Calculated properties

[r²SCAN+rVV10] (311) C15 Fe2Y surface: γ_surf = 1.67 J/m²
[DFT (r2SCAN)] (010) SSi2Th3 surface (space group Immm): γ_surf = 0.95 J/m²
[DFT (r2SCAN)] CuAlTeSe (space group I212121): volumetric mass density = 5.06 g/cc, formation energy ΔE_cp relative to the most competing phases = 26 meV atom⁻¹, cohesive energy (E_coh) = 3.64 eV/atom
[DD-RSH-CAM, as a correction to r²SCAN] (010) orthorhombic InLiSe2 surface, atoms: as cut: DD-RSH-CAM ionization potential = 6.27 eV, DD-RSH-CAM electron affinity = 2.97 eV
[hybrid DFT (HSE06)] CaO6Pt3 (space group Cmmm): calculated band gap = 1.15 eV
[DFT (r2SCAN)] (001) Ca2MoO5 surface (space group C2): γ_surf = 0.63 J/m²
[DFT (r2SCAN)] AlTc3W2 (space group P4/mmm): formation energy = -0.27 eV/atom
[DFT (PBEsol)] (01-12) LiO6TaTe surface (space group R3) (remark: may be polar): γ_surf = 1.28 J/m²